Simulation summary

With r²SCAN, we obtain for tetragonal ordered PdIn₀.₈Ga₀.₂ (P4/mmm) a bandwidth of hyperbolic dispersion of 0.00 eV, a CIELAB chroma of 5, a CIE 1976 lightness (L*) of 74, an a* (CIE 1976 L*a*b*) of 3, a b* component in CIE L*a*b* color space of 4 and a minimum plasma energy over polarizations of 6.43 eV. Calculations on cubic Nb₃N₄ (Pm3̄m) with r2SCAN, from the optical spectrum yield an ωp,intra of 7.07 eV.